Formula & Space group & System & Theory & Remark & Result \\
\hline
clean Ru(0001) surface & - & bis(ethylcyclopentadienyl)ruthenium adsorbed on a full inhibitor layer of HCOOH (bound by HCOOH → CHO2* + ½ H2; 7.6 per nm²), less one molecule per cell,, 1.57 nm² cell & transition-state theory on r²SCAN+rVV10 & not checked against measurements; with estimated vibrations & Arrhenius activation energy of molecular desorption at 250 °C 0.78 eV; log10 of the attempt frequency for molecular desorption in s⁻¹ at 250 °C 18.2; log10 of the molecular desorption rate constant in s⁻¹ at 150 °C 8.9; log10 of the molecular desorption rate constant in s⁻¹ at 250 °C 10.7; log10 of the molecular desorption rate constant in s⁻¹ at 350 °C 11.9 \\
bare rutile SnO2(110) & - & reaction Sn* + WCl6(g) → [1 W in Sn's place, with 2 Cl adsorbed]* + SnCl4(g) at a top Sn atom (originally bonded to 5 O), 1.29 nm² cell & HSE06-D3(BJ)//r²SCAN+rVV10 & not checked against measurements; sensitive to the slab's thickness & ΔE_conv -3.51 eV \\
loss of I⁻ from gaseous ZnFI⁻ to give ZnF & - & - & ωB97M-V//ωB97X-D3(BJ) & not checked against measurements & dissociation energy at 0 K 1.41 eV \\
InCl3 on Si(100)-(2×1) with each dimer atom capped by a single H & - & coverage 0.85 per nm², intact & r²SCAN+rVV10 & at best metastable, as a reacted form is lower in r2SCAN+rVV10 & length of the shortest adsorbate-to-surface In-H bond 2.00 Å; maximum change in In–Cl bond length upon adsorption 0.034 Å \\
NaAuSn & Pnma & r2SCAN structure, axes b < a < c & PBEsol + Boltzmann transport with a constant relaxation time & the same calculation in r2SCAN missed its lab check on Hall coefficients for a constant mean free path & ordinary RH at 295 K (H ∥ a, low-field limit, negative if electron-like) 0.454 ×10⁻¹⁰ m³/C; ordinary low-field Hall coefficient RH for B ∥ b at 295 K (negative for electrons) -1.40 ×10⁻¹⁰ m³/C; ordinary weak-field Hall coefficient at 295 K with the field along the c axis (negative for electron-like carriers) -4.22 ×10⁻¹⁰ m³/C; orientation-averaged normal Hall coefficient at 295 K (low field, negative for n-type conduction) -1.72 ×10⁻¹⁰ m³/C \\
low-density amorphous InGaZnO4 (4.75 g/cm³) & - & O atom (bonded to 1 In, 1 Ga and 1 Zn; 3.99 Å from the defect) at interstitial H (charge +1; as a hydroxyl; nearest metals Ga at 2.4 Å, Ga at 2.6 Å, Zn at 2.7 Å, Zn at 2.9 Å and In at 3.2 Å) & HSE06 on r²SCAN geometries & such values missed their lab check; a learned potential made the glass & ¹⁷O quadrupole coupling C_Q (eQV_zz/h) 4.56 MHz \\
a-SiO2 (4.1 OH/nm²) & - & band of the Si-O stretch of OH bonded to Si (mixed with the motion of the slab's own bonds; the lower in wavenumber of 2 such; one mode per cell) at the reacting site before the step O-H* + O-SiH3* → (O)2SiH2* + H2 (earlier: SiH3(NiPr2) binds at O-H and loses NiPr2 as HNiPr2), 1.5 nm² cell & r²SCAN+rVV10 & not checked against measurements; one small patch, and a learned potential made the glass & IR band intensity per simulation cell (electric field along the surface normal) 8.8 km/mol \\
SiCH2CHCH2* on Si-terminated PtSi(011) (setting with b < a < c) & - & - & r²SCAN+rVV10//rev-vdW-DF2 & the same calculation in rev-vdW-DF2 missed its lab check & formation energy referenced to gas-phase CH4, SiH4 and H2 1.72 eV \\
NiAl (110) surface, bare before adsorption, with 8.7 × 10¹⁴ F atoms/cm² adsorbed & - & 0.92 nm² cell & r²SCAN+rVV10 & a rebuilt layer, which a real surface needn't reach & Q_Bader (mean, before modification) of surface Al that ends up bonded to 1 added F 1.51 e; Q_Bader (mean, after modification) of surface Al bonded to 1 added F 1.86 e; mean Al–Ni back-bond length before modification, for back bonds that stay intact, surface Al bonded to 1 of the added F 2.521 Å; mean Al–Ni back-bond length after modification, intact back bonds of surface Al bonded to 1 added F 2.415 Å \\
gas-phase dissociative electron attachment e⁻ + SiF2(OEt) → SiF(OEt) + F⁻ & - & - & r²SCAN-D4//ωB97X-D3(BJ) & not checked against measurements & 0 K thermochemical threshold energy 1.48 eV \\
Sn-O bond breaking by HF(aq) in SnO2 modeled as a Sn(OH)3-OSn(OH)3 cluster & - & 4 further explicit waters, etchant at 1 mol/L, an alternative to the lowest path found, a path on which the metal first binds the new group & LC-ωPBE-D3(BJ)/SMD//B3LYP-D4 & this method missed its lab check; the metal has fewer neighbors than in many solids, so may react far more easily than its film; the metal may hold too few waters; ωB97M-V's barriers on metals are below measured ones; forms with a further bridge, which can be much lower, were left out & Δ‡G at 25 °C (greatest increase from the reactants or any preceding local minimum) 60.8 kJ/mol \\
overall reaction WCl6(g) + (5/2) Si2H6(g) = WSi2(s) + 3 SiCl2(g) + (15/2) H2(g) & - & - & rev-vdW-DF2 & this method missed its lab check, putting depositions too far uphill & electronic energy of reaction -0.95 eV; ΔG_rxn (200 °C, each gas at 1 bar) -5.45 eV; ΔG_rxn (300 °C, each gas at 1 bar) -6.30 eV; ΔG_rxn (400 °C, each gas at 1 bar) -7.14 eV \\
gaseous Zr(iPr)(OMe)3 & - & name: isopropyltrimethoxozirconium & ωB97M-V//ωB97X-D3(BJ) & not checked against measurements; the ion is at best metastable & adiabatic electron affinity (AEA) -0.44 eV; anion VDE 0.65 eV \\
clean W(110) surface & - & tetrakis(dimethylamido)zirconium adsorbed on a full inhibitor layer of acetic acid (bound by AcOH → C2H3O2* + ½ H2; 7.4 per nm²), 1.48 nm² cell, gas at 10 Pa & transition-state theory on r²SCAN+rVV10 & not checked against measurements; with estimated vibrations & log10 of the equilibrium fractional coverage by the intact molecule at 250 °C, ignoring reactions -10.0 \\
1,3-dimethylimidazol-2-ylidene adsorbed on Si0.5Ge0.5(100)-(2×1), with one H on each dimer atom & - & coverage 0.82 per nm², reacted: C5H9N2 (with H from the surface, unbound) & RPBE-D3//r²SCAN+rVV10 & not checked against measurements; one random arrangement of the alloy; other products may be lower & reactive adsorption energy from the gas (negative if exothermic) -1.15 eV \\
hydroxylated m-ZrO2(-111) with 4.5 × 10¹⁴ bridging OH/cm² & - & reaction MoOF4 → MoOF3* + F*, 1.33 nm² cell & r²SCAN+rVV10 & - & Bader net atomic charge of the reacting Zr at the saddle point 2.71 e; Bader net atomic charge of the reacting O at the saddle point -1.19 e; Bader net atomic charge of the reacting Mo at the saddle point 3.00 e; Bader net atomic charge of the reacting F at the saddle point -0.73 e \\